Simulation summary

| Formula | Symmetry | Functional | Volume [Å³ per atom] |
|---|---|---|---|
| Ga2 La1 O6 Y1 | P4/mmm | LDA | 11.0 |
| Si7 Sn1 | Amm2 | PBE | 22.1 |